Crystal; Symmetry; System; Theory; Work function [eV]
CoMnS3(100) slab; P21/m, no. 11; 11.3 Å film; WC; 5.5
WPt2Ni; -; film with its surfaces parallel to the (100) planes, about 10 Å thick ({110} on the underlying tetragonal axes), with Pd for the outermost Ni; WC; 5.2
Hf6PtP2(10-10) slab; P-62m, no. 189; 12.7 Å film; GGA-PBEsol; 3.9
TiNbWAl(110) slab; F-43m, no. 216; 4.5 Å film; DFT-LDA; 4.0
Ta5Au(100) slab; Cmmm, no. 65; 6.9 Å film; HISS; 4.3
Mn3Fe2Co2(0001) slab; R-3m, no. 166; 13.9 Å film; GGA-PBEsol; 5.0
GdRu4Sn6; I-42m; (001) surface, 9.8 Å film; r²SCAN; 4.8
RuWO5(100) slab; Pmma, no. 51; 5.8 Å film; HSE03; 4.8